Calculated properties

Compound & Case & Theory & Remark & ΔE_ads relative to the clean surface (positive = weaker adsorption) [eV] \\
\hline
MoO2Br2(ads) on Zn-precovered Mo(110) with an Zn areal density of 14.3 × 10^14 cm⁻² & 1.12 nm² cell & rev-vdW-DF2 & this method missed its lab check on clean surfaces; it may split as it lands & 4.11 \\
CO2 adsorbed on Ru(0001) precovered with 9.8 CO per nm² & 1.02 nm² cell & r²SCAN+rVV10//rev-vdW-DF2 & the same calculation in rev-vdW-DF2 missed its lab check on clean surfaces; it binds differently on the clean surface & 0.09 \\